ZrMo₂Nb₂N₅ in Imm2, no. 44 by r²SCAN (remark: doubtful: it includes the strain energy of another functional's geometry) => formation energy -0.92 eV/atom